First-principles data

[PBEsol+DMFT] GaHf₄N₂Ni (P-6m2, hexagonal): max. long-lived d moment (PM state) = 0.068 Bohr magnetons, maximum equal-time d-shell moment = 1.040 Bohr magnetons, m*/m_band = 1.060
[r2SCAN] RaO (P63/mmc): speed of sound (shear waves, polycrystal) = 1.724 km s⁻¹, θD^el = 203.1 K
[mBJ] LiNaRaSnTe₄ (I-4, tetragonal): effective mass of electrons = 0.51 m0
[LDA] AuCu₄U (F-43m, cubic), +2.4% [001] uniaxial strain (remark: not the ground state): net magnetization = 0.2 μ_B/atom
[evGW0@r2SCAN] BiO₂SbSe (Cmmm, orthorhombic): theoretical bandgap = 0.4 eV
[PBEsol] BaLa₄Sr₄ (I4/mmm, tetragonal): elastic constant C33 = 24.52 GPa, elastic constant C44 = 15.21 GPa, Hill-averaged Poisson ratio = 0.269, vL (polycrystal) = 2.612 km s⁻¹, speed of sound (shear waves, polycrystal) = 1.469 km s⁻¹, θD^el = 139.6 K
[GAM] Cu₉Ni (Cm, monoclinic), -3% [001] uniaxial strain: DOS near EF (about ±0.2 eV) = 0.356 states/eV per atom
[HSE06] LaO₃Sc (P2/c, monoclinic) (remark: doubtful): harmonic mean of the directional hole effective masses = 2.146 m0
[HSE03] Ti5Mo4 (P-3m1), +2.4% biaxial strain in the (10-10) plane: DOS near EF (about ±0.2 eV) = 0.939 states/eV per atom, strain energy = 12.44 meV/atom, average in-plane stress (σxx + σyy)/2 (tensile > 0) = 3.719 GPa
[HSE06] C₆FeGe₂N₆ (P-3, trigonal) (remark: doubtful: the cell's symmetry or starting geometry may have kept it from a lower structure): theoretical Eg (direct) = 5.332 eV
[HSE06] Al₄Co₂Pt (R-3m, rhombohedral): DOS near EF (about ±0.2 eV) = 0.263 states/eV per atom, GH = 102.9 GPa, Young's modulus (Voigt–Reuss–Hill average) = 256.9 GPa, elastic constant C11 = 321.8 GPa, elastic constant C12 = 101.0 GPa, elastic constant C13 = 97.86 GPa
[PBE+U] F₁₂MgV₂ (I-42d, tetragonal): a-axis lattice constant = 7.555 Å, c = 15.85 Å